| Crystal | Case | Functional | Remark | Result |
|---|---|---|---|---|
| As-site-doped InAs (F-43m) with 6.6×10²⁰ Te atoms per cm³ (3.7% of that sublattice) | periodically arranged neutral impurities, cell dimensions from r2SCAN+rVV10 for the undoped crystal, no spin-orbit interaction | LAK on r²SCAN geometries | not checked against measurements; the sampled k-points may miss some valleys | Fermi level relative to the conduction band minimum 1.190 eV |
| non-polar orthorhombic (Pbcn) HfO2 with Lu on 6.25% of the cation sites and Nb on 6.25% of the cation sites | stress-free, one quasi-random Hf28Lu2Nb2O64 cell | r2SCAN | not checked against measurements | energy difference from the polar Pca2_1 phase, E − E(Pca2_1) 17.8 meV per formula unit |
| H_i defect in amorphous In-Ga oxide, cation ratio In:Ga = 2:1 | 180-atom cell, configuration 6 | DD-PBE0 + transition-state theory with r²SCAN prefactors | a learned potential made the glass; the activation energy is too high, to judge by measurements | log10 D (cm²/s) at 100 °C, q = +1 -20.4; log10 D (cm²/s) at 200 °C, q = +1 -16.3; log10 D (cm²/s) at 300 °C, q = +1 -13.7; log10 D (cm²/s) at 400 °C, q = +1 -11.8 |
| (In, P) co-doped anatase TiO2 (1 In_Ti + 1 P_Ti in 8 f.u.) | lowest-energy configuration found, zero stress | PBEsol | the same calculation in r2SCAN+rVV10 missed its lab check; these methods wrongly put other TiO2 phases below rutile | relative energy (rutile = 0) -74.3 meV per formula unit |